* Zr4CN3 (C2/m): SevenNet-l3i5 (machine-learned potential) energy of formation -1.45 eV/atom